DFT results

PBEsol predicts that rhombohedral NaAs3 [R-3m] has a formation energy per atom of 0.38 eV per atom. PBEsol gives VMoSi [F-43m] a formation energy per atom of 0.40 eV per atom. PBEsol gives tetragonal TiRuNiAl [P4mm] a formation energy per atom of -0.67 eV per atom. PBEsol gives CaSiF6 [Fm-3m] a formation energy per atom of -3.53 eV per atom. In experiments on CaSiF6 (tetragonal), the formation enthalpy is -2824 kJ/mol (298.15 K). PBE predicts that Mg2Si [Fm-3m] has a formation energy per atom of -0.12 eV per atom. Experiment gives Mg2Si (Fm-3m) a formation enthalpy of -63.59 kJ/mol (cubic). r2SCAN predicts that trigonal HfTi2CN2 [P-3m1] has a formation energy per atom of -1.65 eV per atom. RPBE predicts that cubic Sn2SiO4 [Fd-3m] has a formation energy per atom of -1.40 eV per atom. PBEsol gives tetragonal AlB2N2P [I-4m2] a formation energy per atom of -0.68 eV per atom. AM05 predicts that CaNiF3 [Pm-3m] (remark: doubtful: it includes the strain energy of another functional's geometry) has a formation energy per atom of -2.14 eV per atom. SCAN gives tetragonal calcium digermanide [I4/mmm] a formation energy per atom of -0.19 eV per atom. PBE gives cubic Ta3TiC4 [Pm-3m] a formation energy per atom of -0.76 eV per atom. PBEsol gives tetragonal ScGaAl2N4 [P4mm] a formation energy per atom of -1.18 eV per atom. PET-OMAD-S (machine-learned potential) predicts that rhombohedral Y2MgB6 [R-3m] has a formation energy per atom of -0.44 eV per atom. PBE gives hexagonal TiV2CN2 [P-6m2] a formation energy per atom of -0.90 eV per atom. PET-MAD-S 1.6 (machine-learned potential) gives trigonal CaBe2P2 [P-3m1] a formation energy per atom of -0.87 eV per atom. PBEsol predicts that tetragonal TiMoC [I-4m2] has a formation energy per atom of -0.45 eV per atom.